DFT results

At the GGA-PBEsol level, W on the Co site at the Σ11 (113)[1-10] symmetric tilt grain boundary in fluorite CoSi2 (solute coverage of one atom per 0.94 nm²) (remark: not checked against measurements) shows a segregation energy from its most stable form, off the lattice sites beside an empty Co site, in bulk CoSi2 (negative if bound) (most stable site) of -1.72 eV.